1. cubic nickel monoaluminide in Pm3̄m, no. 221, O trapped at a vacancy of Ni: r²SCAN (remark: not checked against measurements) common logarithm of the vacancy content per matrix atom that puts half of the O in O–vacancy complexes at 100 °C -20.5, common logarithm of the vacancy content per matrix atom that puts half of the O in O–vacancy complexes at 400 °C -11.2, common logarithm of the vacancy content per matrix atom that puts half of the O in O–vacancy complexes at 800 °C -6.8